DFT results

When tetragonal B₂AlN₃ (space group I-4m2, No. 119) is calculated with GGA-PBE, the compression modulus is 291 GPa.
When rhombohedral ordered In₀.₄Al₀.₆P₀.₆As₀.₄ (space group R3m, No. 160) (ε_biax = +2.4% in the (0001) plane) is calculated with GFN1-xTB (tight binding), the E_strain is 9.900 meV atom⁻¹ and the half-trace of the in-plane stress tensor (compression negative) is 2.679 GPa.
When SnSi3C2Ge2 (space group Cm) (-2% uniaxial strain along [001]) is calculated with GGA-PBEsol, the a is 11.95 angstrom, the b is 3.606 angstrom, the lattice constant c is 6.186 angstrom, the density is 4.698 g/cm3, the mean distance to the closest neighbouring atom is 2.063 angstrom and the d_min(C–first shell) is 1.864 angstrom.
We ran EAM (force field) on tetragonal PtAl₂ (space group I4/mmm, No. 139) (ε_biax = -3% in the (001) plane) (remark: doubtful: it relaxed to a cell whose proportions differ from the given one's by over 8%) and found that its min. optical phonon freq. at Γ (imag. as negative) is 163.4 cm⁻¹.
When trigonal WMo₂ (space group P-3m1, No. 164) (ε_biax = +2.4% in the (0001) plane) is calculated with GGA-PBEsol (remark: without LO-TO splitting), the ω_max(Γ) is 221 cm⁻¹.
We ran DFT-LDA on W3Mo3PtAg (space group Pmmm) and found that its atomic volume is 15 Å³/atom.
When orthorhombic Ru₃Pt (space group Imm2, No. 44) (ε_biax = +0.75% in the (001) plane) is calculated with GGA-PBE, the density of states within about 0.2 eV of the Fermi energy is 1.170 states/eV per atom, the Fermi-surface average of vF is 3.677 10⁵ m/s and the half-trace of the in-plane stress tensor (compression negative) is 4.176 GPa.
We ran GGA-PBEsol on rhombohedral ScGaAl₂O₆ (space group R3, No. 146) (uniaxial [0001] strain of +1.5%, laterally clamped) and found that its theoretical energy gap is 4.6 eV.
When monoclinic SnSi₂O₆ (space group C2, No. 5) is calculated with GGA-PBE, the direction-averaged hole mass mh (harmonic mean) is 2.865 m_e.
We ran r2SCAN+rVV10 on trigonal ordered W₀.₅Mo₀.₅SeTe (space group P3m1, No. 156) (ε_biax = -1% in the (0001) plane) and found that its direction-averaged hole mass mh (harmonic mean) is 1.052 m_e.
We ran PBE+D3(BJ) on MoVS2Te2 (space group P3m1) (-1.5% uniaxial strain along [1-100]) and found that its theoretical energy gap is 0.0 eV.
We ran r2SCAN meta-GGA on cubic ordered Sc₀.₇₅Al₀.₂₅N (space group P-43m, No. 215) (uniaxial strain ε = +1.5% along [110]) and found that its me* is 0.48 m_e.
We ran vdW-DF-C09 on CsCl-type InRh (space group Pm-3m, No. 221) and found that its theoretical energy gap is 0.0 eV.
When TaRu3 (space group Pm-3m) (+1% uniaxial strain along [110]) is calculated with GGA-PBEsol, the atomic volume is 14 Å³/atom.
We ran GGA-PBEsol on a two-dimensional crystal of AlBP₂ and found that its ionization potential (IP) is 5.3 eV.
When Zn2SSe (space group P3m1) (-1.6% biaxial strain in the (0001) plane) is calculated with r2SCAN meta-GGA, the theoretical energy gap is 2.0 eV.